Compound & Symmetry & Functional & Remark & Result \\
\hline
AgDyS$_{2}$ & R-3m, No. 166 & HSE06 & 4f levels left out & calculated energy gap 2.90 eV \\
WNbNaO$_{6}$ & R3, No. 146 & DD-r²SCANH with spin-orbit coupling & - & calculated energy gap 6.53 eV \\
Ruddlesden–Popper PbCs$_{2}$Br$_{4}$ & - & DD-r²SCANH with spin-orbit coupling & - & calculated energy gap 2.87 eV \\
FeMgF$_{6}$ & Cmmm, No. 65 & r²SCAN+U & - & volume 12.3 Å³/atom \\